Simulation summary

When CdGa2Se4 in Aem2 is calculated with PBEsol, the total-energy difference E − E(ordered I4̄) is 17.32 meV/atom. We ran PBEsol on Ag₂PbGeS₄ in Fmm2, no. 42 and found that its total-energy difference E − E(ordered I4̄) is -36.19 meV/atom. When GaAl2BN4 in Aem2 is calculated with PBE+D3(BJ) (remark: doubtful: it includes the strain energy of another functional's geometry), the total-energy difference E − E(ordered I4̄) is 1.586 meV/atom. We ran r2SCAN on Ag₂GaAlS₄ in Aem2, no. 39 (remark: doubtful: it includes the strain energy of another functional's geometry) and found that its total-energy difference E − E(ordered I4̄) is 67.33 meV/atom. When SrCaZrTiO₆ in P4̄2₁m, no. 113 is calculated with LDA+U (remark: doubtful: it includes the strain energy of another functional's geometry), the total-energy difference E − E(ordered I4̄) is 4.697 meV/atom. When HgIn2Te4 in Ama2 is calculated with LDA, the total-energy difference E − E(ordered I4̄) is 14.82 meV/atom. We ran r2SCAN on CdIn2Te4 in Fmm2 and found that its total-energy difference E − E(ordered I4̄) is 3.677 meV/atom. We ran PBE on LaBiScAlO₆ in P4/n, no. 85 (remark: doubtful: it includes the strain energy of another functional's geometry) and found that its total-energy difference E − E(ordered I4̄) is 2.843 meV/atom. When ScInAl₂N₄ in I4̄2m, no. 121 is calculated with PBEsol, the total-energy difference E − E(ordered I4̄) is 32.60 meV/atom. We ran PET-OMAD-S+D3(BJ) (machine-learned potential) on Ga₄NPAs₂ in Ama2, no. 40 and found that its total-energy difference E − E(ordered I4̄) is 3.357 meV/atom. When Ag₂CdSiSe₄ in Fmm2, no. 42 is calculated with PBEsol, the total-energy difference E − E(ordered I4̄) is 8.708 meV/atom. We ran PET-OMat-S (machine-learned potential) on In2GaAlN4 in Ama2 and found that its total-energy difference E − E(ordered I4̄) is 26.94 meV/atom.